Simulation summary

At the r2SCAN level, Ti3Co2Ir (P-3m1, #164) shows a total magnetic moment per atom of 0.4 μ_B/atom.

According to r2SCAN, CeY3N4 (P2/c, #13) has a total magnetic moment per atom of 0.0 μ_B/atom.